Simulation summary

## ordered Hf₀.₅Zr₀.₅O₂ (Pc, #7), Si_Hf-W_Hf pair, polar orthorhombic phase, Hf and Zr in alternate (001) planes, charge 0, spin 1, about C1 symmetry, nucleus: Zr with 7 O at 2.06 to 2.26 Å, 3.35 Å from the atom with the most spin
PBEsol on HSE06 geometries results
remark: hardly checked against measurements for such a metal; the isotropic part lacks core polarization
axial ⁹¹Zr hyperfine coupling b (A∥ = a + 2b): 0.35 MHz

## zirconium(IV) silicate (I4₁/amd, #141), F_O-F_O pair, charge +1, spin 1/2, about C2 symmetry, nucleus: Zr with 6 O at 2.14 to 2.33 Å and 2 F at 2.32 Å, with the most spin
PBEsol on HSE06 geometries results
remark: hardly checked against measurements for such a metal; this charge is never the stable one; the orbital term is left out, and may be large; the isotropic part lacks core polarization
axial ⁹¹Zr hyperfine coupling b (A∥ = a + 2b): 22.7 MHz